Computed values

formula, space group, system, method, density of states within about 0.4 eV of the Fermi level [states/eV per atom]
fluorite-type platinum dialuminide, -, -, optPBE-vdW, 0.391
Y8GaP3Se4, #166, "neutral P vacancy, supercell of 32 atoms", HSE12s, 0.297